Computed values

## C54 titanium disilicide, diffusion of the Ni_Ti-V_Ti complex, path: the lowest for long-range travel along one line
RPBE results
remark: not checked against measurements
minimum eigenvalue of ΔPij = Pij(saddle) − ⟨Pij(ground state)⟩, averaged over orientations, P being the elastic dipole tensor (positive for expansion): 2.3 eV
middle eigenvalue of ΔP = P_saddle − ⟨P_ground state⟩, with ⟨ ⟩ the average over orientations (positive for lattice expansion): 8.7 eV
highest principal value of the activation elastic dipole tensor (saddle point minus orientation-averaged ground state, positive for expansion): 15.9 eV

## rearranged form of fluorinated rutile TiO2(110), with terminal F and bridging F, after replacing 1.7 O per nm² by 2 F each, 1.15 nm^2 surface supercell
r2SCAN+rVV10 results
remark: a rebuilt layer, which a real surface needn't reach; sensitive to the slab's thickness
mean atoms-in-molecules (AIM) charge by Bader partitioning for added F with Ti coordination number 2: -0.70 e
average F-Ti distance for added F with 2 bonded Ti neighbors: 2.005 angstrom

## a-InGaZnO₄ functionalized with OH at 6.9 groups/nm², Cl atom (bonded to Hf; accepting an H bond from O; Cl-Hf 2.54 Å; one of 3 alike) of intact adsorbed HfCl4, adsorbed at an areal density of 0.86/nm²
PBEsol ΔSCF on r2SCAN+rVV10 geometries results
remark: its lab check passed, but had no case like this; one small patch, and a learned potential made the glass; the surface is metastable, as it has a lower form; a bond of the surface opens
Cl 2p3/2 XPS peak position on a binding-energy scale zeroed at the adsorbate-free surface's vacuum level and calibrated with one measured line: 202.74 eV

## elemental silicon, Au–B complex (AuSi–BSi), charge 0, spin 1, about C1 symmetry, nucleus: Au with 1 B at 2.27 Å and 3 Si at 2.47 to 2.49 Å, part of the defect, 2.27 Å from the atom with the most spin
PBEsol on HSE06 geometries results
remark: transition-metal guests' couplings missed their lab check; the ground state is unsure; the orbital term is left out, and may be large
A_iso(¹⁹⁷Au): 17.9 MHz
¹⁹⁷Au anisotropic hyperfine coupling b (A∥ = a + 2b): -6.78 MHz

## nickel disilicide (Fm-3m), Y-for-Ni substitution (YNi)
RPBE results
remark: not checked against measurements
P_min, lowest principal value of the elastic dipole tensor Pij (P > 0 for expansion): 3.7 eV
intermediate eigenvalue of the elastic dipole tensor (positive for lattice expansion): 28.3 eV
largest eigenvalue of the defect force-dipole tensor (positive when the defect expands the lattice): 28.3 eV

## aluminium, Mg–vacancy complex (MgAl–VAl), in the energetically most favorable arrangement on its migration route
DFT (r2SCAN) results
remark: a rival form or path lies close; the same calculation in PBEsol missed its lab check
P_min, lowest principal value of the elastic dipole tensor Pij (P > 0 for expansion): 0.6 eV
intermediate eigenvalue of the elastic dipole tensor (positive for lattice expansion): 0.8 eV
largest eigenvalue of the defect force-dipole tensor (positive when the defect expands the lattice): 0.8 eV

## perovskite SrTiO₃:Ba (3 Ba_Sr per 4 f.u.), lowest arrangement found, (001) film clamped to the lattice of LaNiO3, space group P4mm
DD-PBE0 on r2SCAN+rVV10 geometries results
remark: not checked against measurements; for one orientation of the dopants
computed VBM–CBM gap: 3.56 eV

## Al(C₂H₅)Br₂ adsorbate on Al₃Ta(110), Al-terminated
optB88-vdW//rev-vdW-DF2 results
remark: the same calculation in rev-vdW-DF2 missed its lab check
adsorption energy E_ads (negative = bound): -2.14 eV
formation energy referenced to solid Al and gas-phase HBr, CH₄ and H₂: -3.13 eV

## YAl3N4 (Cm), Ta on Y's site, an ordered alloy, in the growth that favours it most, with chemical potentials relative to the elements of -1.09 eV for Ta and -2.31 eV for Y
r2SCAN with HSE06 band edges results
remark: the host itself is unstable; the chemical potentials are unsure; not checked against measurements
formation energy (charge +2, Fermi level at VBM): -5.60 eV
formation energy (charge 0, Fermi level at VBM): 0.58 eV
formation energy (charge -1, Fermi level at VBM): 4.84 eV
formation energy (charge -2, Fermi level at VBM): 8.93 eV

## the coincidence interface of Al-terminated θ-CuAl2(001) with N-terminated WC-type TaN(0001), matched at 3:15 surface cells, rotated by 15°, TaN strained by 0.1% and -3.7%
RPBE results
remark: the same calculation in r2SCAN missed its lab check; an idealized interface; the partner is strained, as a thick film wouldn't be; a lower structure may exist; the parted face is only metastable
work of adhesion, Wad: 3.50 J/m2
W_sep, each face keeping its interfacial atoms: 3.96 J/m2

## a-Si:H with C_H = 10 at.% (simulation cell: H₁₂Si₁₀₈), one CH4 molecule, at the bottleneck of one cell, ring of 11 Si atoms, centered 2.05 Å from the nearest atom of the unperturbed glass, shortest H–Si distance 1.78 Å
PBE0-D3(BJ) on r2SCAN+rVV10 geometries results
remark: not checked against measurements; a learned potential made the glass; bonds of the glass change; a lower path may be missing
overall permeation barrier along the optimal minimum-energy path (MEP) through the glass, referenced to the isolated gas species: 4.81 eV
bottleneck energy of the easiest diffusion path through the glass, relative to the most stable site: 5.06 eV

## AuCu3-type YIn₃ (Pm-3m)
DFT (PBEsol) results
remark: not checked against measurements
ρ₀λ product (constant mean free path approximation): 11.1 ×10⁻¹⁶ Ω m²

## V_Si near the fully strained Si₀.₇₅Ge₀.₂₅/Si(001) heterointerface, z = 7.6 Å into Si₀.₇₅Ge₀.₂₅, with z = 0 at interface 1, site surrounded by 1 Ge and 3 Si nearest neighbours
hybrid DFT (HSE06) results
remark: one site in one model; one charge is only metastable; this method missed its lab check
(+1/0) charge transition level above the Si VBM: 0.13 eV
(+1/0) charge transition level below the CBM of Si: 1.00 eV

## single interstitial Li atom in a-SnO₂, q = +1 e, averaged over the simulation cells
DFT (r2SCAN) results
remark: a learned potential made the glass
Bader charge on the lithium (Li) atom at the migration transition state: 0.88 e
saddle-point net spin moment for migration: 0 μB
d_min(Li–X), X = any atom, migration saddle point: 1.73 angstrom
strain energy of the amorphous host at the migration saddle point: 1.02 eV

## surface step IrF₂* + H* → IrF* + HF* on the (211) face of iridium
r2SCAN+rVV10//rev-vdW-DF2 results
remark: this method puts whole depositions too far uphill
reaction energy at infinite separation of the adsorbed species: 0.27 eV

## a parallel bilayer of WS2 sliding from AbA BcB to AbA CaC stacking, at +2% biaxial strain, sites lettered from the bottom, anions in capitals
optB86b-vdW results
remark: not checked against measurements; sensitive to the choice of valence shells
interlayer cohesive energy: 24.45 meV Å⁻²
sliding energy barrier: 15.76 meV per unit cell
sliding barrier per area ΔE/A: 1.742 meV Å⁻²
peak interlayer shear stress τ_max: 474 MPa

## BPSG (Si₂₈B₆P₄O₇₅ model, Si:B:P = 14:3:2), one Ar atom, most stable site in a single supercell, center 2.93 Å from the nearest unperturbed host atom, shortest guest–host distance d(Ar–O) = 3.09 Å
PBE0-D3(BJ) on r2SCAN+rVV10 geometries results
remark: not checked against measurements; the glass is a bond-switching model
gas insertion energy E_ins (w.r.t. the free gas, negative for binding): -0.13 eV

## CC(CF₃)O on the (0001) surface of ruthenium
rev-vdW-DF2 results
remark: this method missed its lab check
formation energy ΔEf with respect to gaseous CH₄, H₂O, HF and H₂: 4.68 eV

## Pca2_1 ZrO₂:Sc with 6.25% Sc on the cation sublattice and 1.56% compensating plus 3.12% uncompensated V_O on the O sublattice, at zero stress, single quasirandom Zr₃₀Sc₂O₆₁ supercell without domain walls, tensor axes: 1 long axis, 3 along P (P = 0 in fluorite)
DFT (r2SCAN) results
remark: not checked against measurements
C44: 77 GPa
C55: 73 GPa
C66: 104 GPa

## monoclinic zirconium(IV) oxide, interstitial N (Nᵢ), defect charge -1, O site with CN = 3, C1 point symmetry
DFT (r2SCAN) results
remark: the structure may be metastable in r2SCAN
N–O bond length at the defect: 1.488 angstrom
net integrated spin magnetization: 0 μB

## gas-phase reaction SiMe3(tBu) → SiHMe3 + Me2C=CH2
transition-state theory on r2SCAN-D4//PBE0-D3(BJ) results
remark: not checked against measurements
log10 k∞ (s⁻¹) at 200 °C: -26.0
log10 k∞ (s⁻¹) at 300 °C: -19.1
log10 k∞ (s⁻¹) at 400 °C: -14.3

## splitting of chemisorbed CF₂CCHC(CF₂)OH into adsorbed CF₂CCHC(CF₂)O and a hydrogen adatom on Al-terminated θ-CuAl₂(001)
harmonic transition-state theory on rev-vdW-DF2 results
remark: this method missed its lab check on barriers
log₁₀ of the forward rate constant kf (s⁻¹) at 200 °C: 6.1
log₁₀ of the forward rate constant kf (s⁻¹) at 300 °C: 7.4
log₁₀ of the forward rate constant kf (s⁻¹) at 400 °C: 8.2
common logarithm of the rate constant of the back reaction in s⁻¹ per site, at 300 °C and unit coverages: -0.8
log10 of the reaction probability per incident gas molecule at 300 °C: 0.0

## decomposition SiClF₂* → SiF₂* + Cl* over Si-terminated IrSi(011), indexed with b < a < c
rev-vdW-DF2 results
remark: not checked against measurements
reaction energy at infinite separation of the adsorbed species: -0.53 eV

## amorphous HfO₂ with 6.7 OH per 100 Å² of surface, reaction Hf(NMe2)4 → HfC8H24N4(H)* (in which the surface's O-H bond parts, with what it took from the surface in brackets; Hf(NMe2)4 = tetrakis(dimethylamido)hafnium) at a full inhibitor layer of butanethiol (bound by BuSH + OH* → C4H9S* + H2O; 3.3 per nm²), less one molecule per cell,, 10 Pa gas pressure, 1.19 nm² cell
transition-state theory on optB88-vdW//r2SCAN+rVV10 results
remark: not checked against measurements; from a constrained structure, not a true saddle; one patch of a glass that a learned potential made; the product can fall back, so it assumes a further step that takes 1 s; with estimated vibrations
log10 of the net turnover frequency in s⁻¹ at 150 °C, neglecting competing reactions: 3.2
log10 of the net turnover frequency in s⁻¹ at 250 °C, neglecting competing reactions: -1.4
log10 of the net turnover frequency in s⁻¹ at 350 °C, neglecting competing reactions: -4.5

## free pair of neutral zirconium and xenon atoms, lowest state identified, spin-unrestricted SCF
scalar-relativistic r2SCAN results
⟨S**2⟩ at r = 0.35 Å: 2.01
⟨S**2⟩ at r = 0.4 Å: 2.01
⟨S**2⟩ at r = 0.45 Å: 2.02
⟨S**2⟩ at r = 0.5 Å: 12.01
⟨S**2⟩ at r = 0.6 Å: 1.03
⟨S**2⟩ at r = 0.7 Å: 0.00

## intermetallic YPtSn (Pnma), relaxed using the r2SCAN functional, b the shortest axis and c the longest
HSE06 + Boltzmann transport with a constant mean free path results
remark: the same calculation in r2SCAN missed its lab check; a component's sign depends on the scattering that is assumed; so anisotropic that a polycrystal's value can lie far from the mean
weak-field ordinary Hall coefficient at 295 K with the magnetic field along the a axis: 5.71 ×10⁻¹⁰ m³/C
weak-field ordinary Hall coefficient at 295 K with the magnetic field along the b axis: -1.59 ×10⁻¹⁰ m³/C
ordinary part of the weak-field Hall coefficient at 295 K for H//c (RH < 0 if electron-like): 3.01 ×10⁻¹⁰ m³/C
direction-averaged ordinary low-field Hall coefficient RH at 295 K (negative for electrons): 2.38 ×10⁻¹⁰ m³/C

## amorphous SiO₂ with 4.1 OH per 100 Å² of surface, reaction O-H* + Ge2H6 → O-GeH2(GeH3)* + H2, simulation cell cross-section 1.45 nm²
ωB97M-V//r2SCAN+rVV10 with a CCSD(T) cluster correction results
remark: r2SCAN+rVV10 missed its lab check on barriers; one patch of a glass that a learned potential made; the slab has a lower form
transition-state energy referenced to the reactants at infinite separation: 1.39 eV

## Si0.5Ge0.5(100)-(2×1), with one H on each dimer atom, etch step (*Si)2(*SiH)GeF + HF(g) + H2O(g) → (*Si)(*SiH)GeF2 + *SiH + H2O(g) (HF breaking the Ge-Si back bond, with H2O as the proton's relay), at a site where one Ge atom starts bonded to F at 1.76, Si at 2.40, Si at 2.41, Si at 2.45 Å, 1.22 nm² cell
transition-state theory on rev-vdW-DF2//r2SCAN+rVV10 results
remark: r2SCAN+rVV10 missed its lab check on barriers; one random arrangement of the alloy; other bonds change too
log10 of the kinetic constant in s⁻¹ for the adsorbed molecule passing over the barrier at 25 °C: -13.8
log10 of the kinetic constant in s⁻¹ for the adsorbed molecule passing over the barrier at 250 °C: -2.9
log10 of the kinetic constant in s⁻¹ for the adsorbed molecule passing over the barrier at 600 °C: 2.9

## InP (F-43m) with Mg on 3.7% of the In sites (7.3×10²⁰ cm⁻³), periodic array of neutral dopants, at the undoped r2SCAN+rVV10 lattice, no spin-orbit coupling
TASK on r2SCAN geometries results
remark: not checked against measurements
energy difference between the valence band edge and the Fermi level (Ev − EF): 0.193 eV
E_CBM − EF: 2.051 eV

## *BH₂ → *BH + *H over W(110)
optB88-vdW//rev-vdW-DF2 results
remark: the same calculation in rev-vdW-DF2 missed its lab check
reaction barrier measured from the adsorbed reactant: 0.38 eV

## the (101) surface of monoclinic (P21/c) Hf0.5Zr0.5O2, with water at a chemical potential of -1.0 eV from a free molecule's energy at 0 K, lowest termination found
r2SCAN+rVV10 results
remark: not checked against measurements
surface energy: 2.01 J/m²
water coverage: 0 H2O per nm²

## free pair of neutral carbon and silicon atoms, lowest electronic state found, relative to the separated-atom limit
scalar-relativistic r2SCAN results
remark: not checked against measurements
interaction potential at an internuclear distance of 1.3 Å: 0.559 eV
interaction potential at an internuclear distance of 1.4 Å: -1.942 eV
interaction potential at an internuclear distance of 1.5 Å: -3.541 eV